First-principles data

With r2SCAN+rVV10, we obtain for CsPbCl₃ (P4/mbm, #127) a ΔEf of -1.82 eV per atom.
With r2SCAN+U, we obtain for Lu₂FeO₅ (C2/c, #15) a site magnetic moment (max.) of 3.37 Bohr magnetons, a magnetization of 0.00 T and a FM stabilisation energy against the most favourable competing order of -17 meV per magnetic atom.
With r2SCAN, we obtain for Sr4Ni2V2O11 (R-3m) a cell volume per atom of 13.1 Å³ per atom.
With PBE, we obtain for SrRe₄Si₂ (Cmmm, #65) (NM calculation) a calculated density of 11.82 g/cm^3, a cohesive energy of 6.23 eV per atom and a Fermi-level density of states of 0.82 per eV per atom.
Calculations on LuPdZn (P6̄2m, #189) with PBE yield a magnetization M of 0.00 μB per atom.
Calculations on Cs₂NiAuO₄ (C2/m, #12) with r2SCAN+U yield a calculated density of 5.20 g/cm^3 and an energy relative to the most stable decomposition products of 0 meV per atom.
With r2SCAN, we obtain for LaIn₂ (P6/mmm, #191) a calculated density of 7.21 g/cm^3, an energy relative to the most stable decomposition products of 16 meV per atom, a cohesive energy of 3.56 eV per atom and a Fermi-level density of states of 0.54 per eV per atom.
With HSE06, we obtain for La₂LuCl₉ (P6₃/m, #176) a calculated band gap Eg of 5.63 eV.
With r2SCAN, we obtain for CsCu₃Se₂ (P3̄m1, #164) a high-frequency dielectric constant ε∞ (r2SCAN) of 5.30.
With r2SCAN, we obtain for Mn₂FeO₄ (C2/c, #15) a site magnetic moment (max.) of 3.84 Bohr magnetons, a magnetization of 0.61 T and a FM stabilisation energy against the most favourable competing order of -177 meV per magnetic atom. Experiment gives Mn2FeO4 (spinel) a saturation moment per atom of 0.221 μB.
Calculations on CoVO4 (Cc) (no spin) with r2SCAN+U yield a cell volume per atom of 9.3 Å³ per atom.
Calculations on TiNbFe₃Al (P6₃mc, #186) with r2SCAN yield a site magnetic moment (max.) of 2.15 Bohr magnetons, a magnetization of 0.59 T and an abs((N_↑ − N_↓)/(N_↑ + N_↓)) at EF of 47 %.
Calculations on IrPS (Pca2₁, #29) with DD-r2SCANH with spin-orbit coupling yield a calculated band gap Eg of 2.26 eV.
With r2SCAN, we obtain for Li2Ni3MnO8 (R-3m) a cell volume per atom of 9.3 Å³ per atom.
With r2SCAN, we obtain for MgNb2H6 (R-3m) a calculated density of 5.04 g/cm^3, an energy relative to the most stable decomposition products of -47 meV per atom, a cohesive energy of 3.49 eV per atom and a Fermi-level density of states of 0.05 per eV per atom.
With r2SCAN+U, we obtain for Tl3CrO4 (Imm2) a ΔEf of -1.31 eV per atom.